Q: What does r2SCAN+rVV10 give for a TiN(001)/Mo2C(111) stack?
A: The work of separation is 2.86 J/m², the work of adhesion (at most twice the metal's surface energy) is 2.86 J/m², the contact angle is 52.9 degrees and the spacing is 1.72 Å.

Task: estimate the DFT-r2SCAN result for a CoSi contact to Si(111).
Answer: interface energy 1.52 J/m²

Q: What does r2SCAN+rVV10 give for tetragonal Sn(110) on cubic TaN(100)?
A: The work of separation is 1.40 J/m², the shortest distance across is 2.92 Å and the contact potential is 1.42 eV.

Task: estimate the r2SCAN+rVV10 with HSE06 band edges result for the 1L ZrSe3/Os(0001) interface (remark: the sheet didn't stay whole; this method failed a lab check: a barrier's change between two contacts, against spectra).
Answer: electron barrier 0.121 eV and hole barrier 1.10 eV

Q: What does r2SCAN+rVV10 give for cubic TiNiSn(100) on monoclinic Ga2O3(100)?
A: The work of separation is 0.885 J/m², the shortest distance across is 2.30 Å and the interface dipole is 0.0673 eV.

Task: estimate the r2SCAN+rVV10 result for rhombohedral ZnTiO3(0001) on cubic SrO(100).
Answer: work of separation 1.23 J/m², shortest distance across 1.91 Å and interface dipole 0.771 eV

Task: estimate the r2SCAN+rVV10 result for orthorhombic RuSb2(110) on orthorhombic LaGaO3(100).
Answer: work of separation 0.640 J/m², shortest distance across 2.13 Å and interface dipole 0.444 eV

Q: What does r2SCAN+rVV10 with HSE06 band edges give for Fdd2 Sr3P4(010) on Fd-3m Si(110)?
A: The valence offset (film less substrate) is -0.431 eV and the conduction offset (film less substrate) is -0.0464 eV.

Task: estimate the r2SCAN+rVV10 with HSE06 band edges result for a rhombohedral RbPrSe2(0001)/hexagonal WSe2(0001) heterostructure (remark: 4f levels left out).
Answer: valence offset (film less substrate) 1.07 eV and conduction offset (film less substrate) 2.17 eV

Task: estimate the r2SCAN+rVV10 with HSE06 band edges result for a trigonal GeO2(10-11)/eulytine-type Bi4Ge3O12(100) heterostructure.
Answer: valence offset (film less substrate) -2.94 eV and conduction offset (film less substrate) -2.09 eV

Q: What does r2SCAN+rVV10 give for body-centered cubic W(110) on monoclinic LaNbO4(010)?
A: The shortest distance across is 2.06 Å and the interface dipole is 1.65 eV.

Task: estimate the r2SCAN+rVV10 result for a ZrSeS/HfSe2 van der Waals heterostructure.
Answer: binding energy 13.6 meV/Å², spacing 3.36 Å and interface dipole 0.0242 eV

Q: What does HSE06+SOC give for GaSb/Al0.6875Ga0.3125As0.4375Sb0.5625 on GaSb(001)?
A: The electron barrier from the first layer into the second is 0.169 eV, the hole barrier from the first layer into the second is 0.427 eV, the calculated first layer's gap is 0.589 eV and the calculated second layer's gap is 1.19 eV.

Q: What does r2SCAN+rVV10 give for tetragonal WSi2(110) on orthorhombic Bi2GeO5(100)?
A: The shortest distance across is 1.75 Å and the interface dipole is 0.312 eV.

Task: estimate the r2SCAN+rVV10 with HSE06 band edges result for a cubic AlP(110)/cubic CdTe(100) heterostructure, coincidence cell 2.
Answer: valence offset (film less substrate) -0.576 eV and conduction offset (film less substrate) 0.398 eV

Q: What does r2SCAN+rVV10 with HSE06 band edges give for Fm-3m Rb2PtCl6(111) on P-3m1 MgCl2(0001)?
A: The valence offset (film less substrate) is 1.60 eV and the conduction offset (film less substrate) is -2.39 eV.

Task: estimate the r2SCAN+rVV10 with HSE06 band edges result for a tetragonal HgCdTe2(100) [zincblende (110)]/orthorhombic LaGaO3(100) heterostructure.
Answer: valence offset (film less substrate) 2.68 eV and conduction offset (film less substrate) -2.39 eV

Task: estimate the r2SCAN+rVV10 with HSE06 band edges result for a monoclinic HfS3(001)/orthorhombic BiTaO4(010) heterostructure.
Answer: valence offset (film less substrate) -0.789 eV and conduction offset (film less substrate) -3.07 eV

Task: estimate the r2SCAN+rVV10 with HSE06 band edges result for I41/amd ThCl4(100) on Pbam Bi2Al4O9(001).
Answer: valence offset (film less substrate) -0.865 eV and conduction offset (film less substrate) 0.354 eV

Q: What does dielectric-dependent PBE0 give for a film of amorphous Mg0.8Zr0.2O1.2 on GaN (remark: a learned potential made the glass)?
A: The calculated insulator gap is 5.90 eV.

Task: estimate the r2SCAN+rVV10 result for rock-salt NiO(100) on orthorhombic LaYO3(100).
Answer: work of separation 1.17 J/m², shortest distance across 2.02 Å and interface dipole 0.385 eV

Q: What does r2SCAN+rVV10 give for Fm-3m TaN(100) on P3121 Te(10-10)?
A: The shortest distance across is 2.84 Å and the interface dipole is -1.65 eV.

Task: estimate the r2SCAN+rVV10 with HSE06 band edges result for P63/mmc InSe(0001) on P4mm PbTiO3(100).
Answer: valence offset (film less substrate) 0.442 eV and conduction offset (film less substrate) -1.29 eV

Task: estimate the r2SCAN+rVV10 result for cubic Mo3Ge(100) on body-centered cubic K(100).
Answer: work of separation 1.15 J/m², shortest distance across 3.35 Å and contact potential 2.58 eV

Task: estimate the r2SCAN+rVV10 with HSE06 band edges result for R-3 CaSnF6(01-12) on Pnma SrZnO2(001).
Answer: valence offset (film less substrate) -3.85 eV and conduction offset (film less substrate) 0.269 eV

Q: What does r2SCAN+rVV10 give for YOI on HfSSe?
A: The binding energy is 12.0 meV/Å², the spacing is 3.65 Å and the interface dipole is -0.0945 eV.

Task: estimate the a dielectric-dependent hybrid+SOC result for BaTi0.5Ge0.5O3/LaScO3 on YScO3(001) (remark: this method failed a lab check: barrier for electrons).
Answer: electron barrier from the first layer into the second 1.95 eV

Task: estimate the r2SCAN+rVV10 result for Ca(111) on Al-ended Nb2AlC(0001) (211 MAX structure).
Answer: work of separation 1.83 J/m², work of adhesion (at most twice the metal's surface energy) 1.12 J/m², contact angle 0 degrees and spacing 2.49 Å

Task: estimate the r2SCAN+rVV10 result for monoclinic HfSe3(001) on cubic BAs(110).
Answer: work of separation 0.455 J/m², shortest distance across 2.03 Å and interface dipole 0.00331 eV

Task: estimate the r2SCAN with HSE06 band edges result for YSi on AlP(001) (remark: this method failed a lab check: a barrier's change between two contacts on one III–V crystal; this method failed a lab check: a barrier's change between two nitrides or other such compounds on Si or Ge).
Answer: electron barrier 0.287 eV and hole barrier 1.97 eV

Q: What does r2SCAN+rVV10 give for monoclinic ZrTe3(001) on hexagonal BaAgP(11-20), coincidence cell 2 (remark: this method failed a lab check: work of separation)?
A: The work of separation is 0.850 J/m².

Task: estimate the DFT-r2SCAN result for the Al3Nb/amorphous Al2O3 interface (remark: a learned potential made the glass).
Answer: work function of the parted electrode 4.23 eV and unrelaxed work of separation 1.63 J/m²